First-principles data

Compound  Symmetry  System  Method  Result
ZrWMo2S8  P3m1  Fe substituting for Mo (site 2 of 2), 1 in 8  rVV10  electronic density of states near the Fermi level (within about 0.4 eV) 0.227 states/eV per atom; spin polarisation of the electronic states near the Fermi level 21.63 %; total magnetization of the cell 1.966 Bohr magnetons; largest atomic spin magnetic moment 1.674 Bohr magnetons
Ti2Ta2AlC3  P3m1  N on the C site (N_C) (site 2 of 6), 16.7% N substitution  DFT-HSE06  electronic density of states near the Fermi level (within about 0.4 eV) 0.263 states/eV per atom
Ti2ZnAl3  P2/m  -  DFT-HSE06  electronic density of states near the Fermi level (within about 0.4 eV) 0.335 states/eV per atom
CaAgCu4  F-43m  -  HSEsol  electronic density of states near the Fermi level (within about 0.4 eV) 0.323 states/eV per atom
Ta3W2Fe  P4/mmm  Al on the Fe site (Al_Fe), 1 out of 4  r2SCAN+rVV10  electronic density of states near the Fermi level (within about 0.4 eV) 0.668 states/eV per atom; spin polarisation of the electronic states near the Fermi level 10.30 %; total magnetization of the cell 3.233 Bohr magnetons; largest atomic spin magnetic moment 2.108 Bohr magnetons
La2Rh3PtP4  C222  neutral interstitial C atom (C_i), 30-atom supercell  DFT-PBEsol  electronic density of states near the Fermi level (within about 0.4 eV) 0.390 states/eV per atom
In5Ga2Te5Se2  Cm  -  DFT-r2SCAN  electronic density of states near the Fermi level (within about 0.4 eV) 0.391 states/eV per atom
BaMgAuAg  R3m  neutral missing Ba atom (v_Ba), 32-atom supercell  DFT-PBEsol  electronic density of states near the Fermi level (within about 0.4 eV) 0.465 states/eV per atom
Rh2WO6  P42/mnm  V substituting for W, 1 in 4  LDA+U  electronic density of states near the Fermi level (within about 0.4 eV) 0.356 states/eV per atom
Sc2Te  I4/mmm  -  DFT-HSE06  electronic density of states near the Fermi level (within about 0.4 eV) 0.686 states/eV per atom
TaNb2AlB8  P6/mmm  S on the B site (S_B) (site 2 of 2), 1 out of 32  DFT-PBEsol  electronic density of states near the Fermi level (within about 0.4 eV) 0.288 states/eV per atom
Nb2V3Al  R-3m  Hf on the vanadium site (Hf_V), 1 out of 12  DFT-r2SCAN  electronic density of states near the Fermi level (within about 0.4 eV) 0.987 states/eV per atom